Within r²SCAN, Cu₂HgGeTeS₃ [Cm, no. 8] is found to have a volume of 21.9 Å³/atom.
HfGe(PO₄)₂ [C2, no. 5] was studied in HSE, where its theoretical least direct gap equals 5.09 eV, its theoretical band gap with spin-orbit coupling equals 5.03 eV, its density equals 3.38 g/cm³ and its energy above competing phases equals 39 meV/atom.
Within evGW0 from r2SCAN, Ni₂W(CN)₈ [I4/mcm, no. 140] is found to have a least direct gap by evGW0 of 3.16 eV.
Experiment gives WTe2 (orthorhombic, Pmn21) a density of 9.43 g/cm³ (298 K). WTe2 [Pnma] was studied in r2SCAN+rVV10, where its density equals 9.22 g/cm³, its energy above competing phases equals -72 meV/atom, its cohesive energy equals 4.58 eV/atom and its states at Fermi level equals 0.13 per eV per atom.
TiRh₃Al₂ [P-3m1, no. 164] was studied in r²SCAN, where its net moment equals 0.00 μB/atom.
LaOs₂B₂ [Fddd, no. 70] was studied in r²SCAN, where its net moment equals 0.00 μB/atom.
Within r²SCAN, MgCdAs₄ [P222₁, no. 17] is found to have a net moment of 0.00 μB/atom.
Pt₈Pb [P-31m, no. 162] was studied in r²SCAN, where its energy of formation equals 0.00 eV/atom.